Simulation summary

Ru(C2H4)/Ru(0001) by rev-vdW-DF2 -> net adsorbate charge (Bader partitioning of the electron density) -0.29 e, ΔΦ upon adsorption (1 adsorbate per 1.02 nm²) -0.76 eV, highest harmonic wavenumber of the adsorbate 2930 cm-1
near-interface O vacancy in a-Al2O3/β-Ga2O3(-201), 1.0 Å into the amorphous Al2O3 from interface 2, at a site bonded to 3 Al by HISS (remark: one site in one model; one charge is only metastable; a lower structure may be missing; the same calculation in HSE06 missed its lab check) -> Fermi-level position of the +2/+1 charge-state crossover above the β-Ga2O3 VBM 6.01 eV, Fermi-level position of the +2/0 charge-state crossover above the β-Ga2O3 VBM 5.39 eV
monoclinic Ga2O3, (F_O + N_O) complex, charge +1, spin 1/2, on the O site with 3 Ga at a mean 1.91 Å and the O site with 3 Ga at a mean 1.87 Å, about C1 symmetry, nucleus: Ga with 3 O at 1.83 to 1.86 Å and 1 N at 1.89 Å, 1.89 Å from the atom with the most spin by r²SCAN on HSE06 geometries (remark: the isotropic part lacks core polarization; in a test radical the isotropic part was over 25% off the all-electron value) -> gallium-69 contact hyperfine constant -125 MHz, axial hyperfine coupling constant b of ⁶⁹Ga (with A∥ = a + 2b) 3.09 MHz
the reaction SiH3F* → SiH2F* + H* on Si-terminated NbSi2(10-12) by harmonic transition-state theory on optB88-vdW//rev-vdW-DF2 (remark: the same calculation in rev-vdW-DF2 missed its lab check on barriers) -> log10 of the rate constant of the forward reaction in s⁻¹ at 200 °C 12.8, log10 of the rate constant of the forward reaction in s⁻¹ at 300 °C 12.9, log10 of the rate constant of the forward reaction in s⁻¹ at 400 °C 13.0, log10 of the backward rate constant in site⁻¹ s⁻¹ at 300 °C and unit coverages 9.1, reactive sticking coefficient at 300 °C (log10) 0.0
reaction Mo(N(CH3)2)4(g) + 2 SiH4(g) → MoSi2(s) + 4 CH3NCH2(g) + 6 H2(g) by ωB97M(2) with measured sublimation enthalpies and rev-vdW-DF2's formation energy of the solid (remark: the same calculation in ωB97M-V missed its lab check) -> heat of reaction at 298 K (ΔH) 0.54 eV
gas-phase reaction cyclo[C(CH2CH3)CH2CH2CH2CH] → cyclo[C(CH2CH3)CHCH2CHCH] + H2 by RPBE//PBE0-D3(BJ) (remark: not checked against measurements) -> enthalpy of reaction at 298 K 80.3 kJ/mol
α-cristobalite SiO2(101) with 4.9 Q3 silanols (single Si-OH) per nm², reaction O-H* + SiMe3(OEt) → O-SiMe3* + EtOH (first ligand exchange), 1.63 nm² cell by rev-vdW-DF2//r²SCAN+rVV10 (remark: not checked against measurements) -> E_ads of the unreacted molecule (negative = bound) -0.82 eV, energy of reaction between isolated reactants and isolated products -0.39 eV, ΔE_rxn from the separated reactants to the adsorbed products, prior to desorption -1.22 eV, E_des of the gaseous product 0.83 eV
the reaction cyclo[CH2CH2CH2CH2CH2]* → cyclo[CH2CH2CH2CH2CH]* + H* on Si-terminated CoSi2(111) by harmonic transition-state theory on RPBE//rev-vdW-DF2 (remark: the reactant is unbound in this method, so this means little) -> log10 of the rate constant of the forward reaction in s⁻¹ at 200 °C -1.2, log10 of the rate constant of the forward reaction in s⁻¹ at 300 °C 1.0, log10 of the rate constant of the forward reaction in s⁻¹ at 400 °C 2.6
amorphous In-Ga-Zn oxide (In:Ga:Zn = 10:1:1), 14 O atoms (those within 4 Å of the defect) at an O vacancy holding two H (charge 0; as two H on metals; the missing O was bonded to 2 In, 1 Ga and 1 Zn; nearest metals Ga at 2.2 Å, Zn at 2.2 Å, In at 2.2 Å, In at 2.3 Å and In at 3.6 Å) by r2SCAN (remark: not checked against measurements; a learned potential made the glass) -> average defect-induced change in the initial-state O 1s binding energy of the same atoms 0.00 eV
low-density amorphous structure of InGaZnO4 at 5.53 grams per cubic centimetre, O atom (bonded to 3 In and 1 Zn; 2.84 Å from the defect) at interstitial H (charge -1; as H on metal; nearest metals Zn at 1.7 Å, In at 1.9 Å, Zn at 2.9 Å, In at 2.9 Å and In at 3.4 Å) by r2SCAN (remark: not checked against measurements; a learned potential made the glass; usually not the lowest form at this charge; without the cell's charged background, about 0.2 eV higher per unit of positive charge; with the core hole its sign may differ) -> initial-state O 1s core-level shift (CLS) from the mean O binding energy in the defect-free film 0.13 eV, defect-induced initial-state shift in the O 1s binding energy of the same atom -0.12 eV
LaCl3(10-10), reaction La* + Cl* + CH4(g) → La(CH3)* + HCl(g) at a top La atom (originally bonded to 8 Cl), 1.96 nm² cell by HSE06-D3(BJ)//r²SCAN+rVV10 (remark: not checked against measurements) -> ΔE_uptake of the ligand 2.95 eV
Si(001)-(2×1):H, reaction H* + H* → H2(g) (recombinative desorption) at facing atoms of two dimer rows (Si-H and Ge-H), 2.36 nm² cell by r²SCAN+rVV10 (remark: this method missed its lab check on barriers; the path was followed in a higher electronic state) -> activation energy barrier (Ea) 2.34 eV, reverse barrier height with respect to the products in their adsorbed state 0.31 eV
the gas-phase dissociation HfCp2Cl⁻ → HfCp2 + Cl⁻ by ωB97M-V//ωB97X-D3(BJ) (remark: not checked against measurements; a ground state's spin is unsure) -> dissociation energy D_0 2.31 eV
the 180° domain wall on (100) in polar orthorhombic (Pca21) ZrO2, with the tetragonal pattern reversed and the polar layers in register, strained across the polar axis by 0% along a and -1.5% along b by LDA on r²SCAN+rVV10 geometries (remark: not checked against measurements) -> domain wall energy 194 mJ/m², domain-wall migration barrier for a one-step move of the whole wall, oxygen crossing the cation plane 38.9 mJ/m²
clean (0001) surface of β-Si3N4, Hf atom (bonded to 9 N of the surface) of the adsorbed product of the step HfCl3* → HfCl2* + Cl* (earlier: HfCl4 dissociates at its bond to Cl), coverage 0.67 per nm² by PBEsol ΔSCF on r²SCAN+rVV10 geometries (remark: its lab check passed, but had no case like this; the surface is metastable, as it has a lower form; its calibration, in a metal, may not carry over; the product may have lower forms; less sure, as electrons probably drifted into a level that the hole pulls down; less sure for a transition metal in a compound) -> Hf 4f7/2 BE (vs. E_vac of the adsorbate-free surface, one-point calibration to experiment) 21.80 eV
CH2CH/Al3Ti(110) (Al-terminated) by RPBE//rev-vdW-DF2 (remark: the same calculation in rev-vdW-DF2 missed its lab check) -> formation energy ΔEf with respect to gaseous CH4 and H2 2.92 eV
gaseous TiCp(NH2)3, name: triamido(cyclopentadienyl)titanium by PBE0-D3(BJ)//ωB97X-D3(BJ) (remark: not checked against measurements) -> vertical IE 8.06 eV, adiabatic ionization energy (rearranged cation) 7.57 eV, adiabatic electron affinity Eea 0.25 eV, vertical electron detachment energy of the anion 0.78 eV
(001)-oriented GaAs with a clean c(4×4)α surface, reaction PH3(g) → PH2* + H* (dissociative adsorption; PH2 goes to the Ga atom and H to the As atom) at the two atoms of one dimer (bare Ga and bare As), the dimer is the middle one of its block, 1.28 nm² cell by transition-state theory on HSE06-D3(BJ)//r²SCAN+rVV10 (remark: r2SCAN+rVV10 missed its lab check on barriers) -> log10 of the rate in s⁻¹ per unoccupied site for gas-phase reactant at 1 Torr crossing the barrier at 400 °C -1.2, log10 of the rate in s⁻¹ per unoccupied site for gas-phase reactant at 1 Torr crossing the barrier at 550 °C -0.5, log10 of the rate in s⁻¹ per unoccupied site for gas-phase reactant at 1 Torr crossing the barrier at 700 °C 0.1, log10(k/s⁻¹) from the adsorbed state at 400 °C 2.7, log10(k/s⁻¹) from the adsorbed state at 550 °C 4.5, log10(k/s⁻¹) from the adsorbed state at 700 °C 5.7
(10-10)-oriented AlN whose outermost Al atoms each carry one OH and whose outermost N atoms each carry one H, surface Al atom (bonded to O and 3 N; 1.6 Å below the surface's top heavy atom; one of 6 alike) by r²SCAN ΔSCF on r²SCAN+rVV10 geometries (remark: its lab check passed, but had no case like this; the surface is metastable, as it has a lower form; its calibration, in a metal, may not carry over) -> Al 2p3/2 binding energy (referenced to the vacuum level, calibrated to one measured line) 78.50 eV
gas-phase reaction CoH(CO)4 → CoH(CO)3 + CO by ωB97M-V//PBE0-D3(BJ) (remark: this method missed its lab check; unsure, as CCSD(T) disagrees) -> enthalpy of bond dissociation at 298 K 132.4 kJ/mol, Gibbs free energy of reaction at 298 K and 1 bar 83 kJ/mol, Gibbs free energy of reaction at 500 K and 1 bar 49 kJ/mol, Gibbs free energy of reaction at 700 K and 1 bar 16 kJ/mol
C_Ni in NiSi(010) (Ni/Si-terminated, site depth 1.6 Å), axes b < a < c, C relaxes off the site by rev-vdW-DF2 (remark: this method missed its lab check on pure metals) -> substitution energy with C referenced to gas-phase CH4 minus 2 H2 and Ni to ferromagnetic bulk Ni 3.27 eV, energy change on moving the impurity to this site from an equivalent site 5.0 Å below the surface -1.14 eV
SiC (P6_3mc), (10-10) inversion domain boundary with the IDB* structure, repeated every 30 Å by r2SCAN (remark: not checked against measurements; a shift away from the gap comes only from the repetition) -> theoretical bandgap narrowing -0.006 eV, valence band maximum relative to that of the perfect crystal 0.016 eV, conduction band offset relative to the perfect crystal (positive upward) 0.021 eV
amorphous HfO2 with 6.7 OH per nm², reaction O-H* + HfCp2Me2 → O-Hf(C5H5)2Me* + CH4 (HfCp2Me2 = bis(cyclopentadienyl)dimethylhafnium) at a full inhibitor layer of acetylacetone (enol) (bound by Hacac + OH* → C5H7O2* + H2O; 3.3 per nm²), less one molecule per cell,, 1.19 nm² cell by optB88-vdW//r²SCAN+rVV10 (remark: not checked against measurements; a higher saddle may lie on the way; a spectator ligand has slipped on or left its metal; an unconfirmed saddle; one patch of a glass that a learned potential made) -> TS energy relative to separated reactants 1.70 eV, energy barrier with respect to the adsorbed state 2.50 eV, ΔETS = ETS(with inhibitor) − ETS(without inhibitor), best site on each surface 2.16 eV
polar orthorhombic (Pca21) ZrO2 with La on 6.25% of the cation sites and Ta on 6.25% of the cation sites, stress-free, one quasi-random Zr28La2Ta2O64 cell by HSE06 (remark: not checked against measurements) -> theoretical VBM–CBM gap (counting any defect levels) 5.3 eV
gas-phase reaction Cu(P(CH3)3)(acac) → Cu(acac) + P(CH3)3, acac: acetylacetonate by r²SCAN-D4//PBE0-D3(BJ) (remark: not checked against measurements) -> enthalpy of reaction at 298 K 200.1 kJ/mol
gaseous Zr(NMe2)2(OH), name: bis(dimethylamido)(hydroxo)zirconium by ωB97M-V without VV10//ωB97X-D3(BJ) -> total dipole moment 0.71 D
amorphous multicomponent oxide with In, Ga and Zn cations in a mole ratio of 1:3:2, O atom (bonded to 1 In, 1 Ga and 1 Zn; 2.97 Å from the defect) at an O vacancy holding one H (charge -1; as H on metal; the missing O was bonded to 2 In and 1 Ga; nearest metals In at 1.4 Å, In at 1.8 Å, Ga at 2.3 Å, Zn at 3.4 Å and Zn at 3.4 Å) by r2SCAN (remark: such values missed their lab check; a learned potential made the glass; metals trap two of the electrons, and in HSE06 such forms are almost never as stable as charge +1) -> oxygen-17 quadrupolar coupling C_Q 4.45 MHz, asymmetry parameter η of the electric field gradient tensor 0.67
amorphous Al2O3 surface with an OH density of 7.2 nm⁻², reaction O-H* + Ru(EtCp)2 → O-Ru(EtCp)* + EtCpH (Ru(EtCp)2 = bis(ethylcyclopentadienyl)ruthenium), 1.11 nm² cell, gas at 10 Pa by transition-state theory on ωB97M-V//r²SCAN+rVV10 (remark: not checked against measurements; one patch of a glass that a learned potential made; the slab has a lower form) -> Arrhenius activation energy for product desorption into the gas phase at 250 °C 0.79 eV, log10 of the first-order rate constant for desorption of the gaseous product in s⁻¹ at 250 °C 12.6
interstitial F in amorphous In-Ga oxide (In:Ga = 3:1), charge -1, as a fluoride ion, with F bonded to Ga at 1.95 Å, In at 2.33 Å by r2SCAN (remark: a learned potential made the glass) -> highest harmonic LVM wavenumber of the defect in a rigid host 404 cm-1, q_Bader of that F -0.82 e
initially bare (10-10) surface of wurtzite ZnO, with 4.5 nm⁻² O each replaced by 2 Cl, removal of one surface atom as ZnCl2(g), 1.34 nm² cell by HSE06//r²SCAN+rVV10 (remark: not checked against measurements; a rebuilt layer, which a real surface needn't reach; an upper bound) -> lowest removal energy found among the sites, with any ligands supplied by the surface 1.79 eV
gas-phase reaction CoCl2(CO) → CoCl2 + CO by CCSD(T)//PBE0-D3(BJ) (remark: a ground state's spin is unsure; the program warned about an electronic state) -> enthalpy of bond dissociation at 298 K 36.0 kJ/mol
Hf2Zn (I4/mmm) by rev-vdW-DF2 (remark: not checked against measurements) -> ΔfG at T = 200 °C within the harmonic approximation -0.167 eV atom⁻¹, ΔfG at T = 300 °C within the harmonic approximation -0.165 eV atom⁻¹, ΔfG at T = 400 °C within the harmonic approximation -0.163 eV atom⁻¹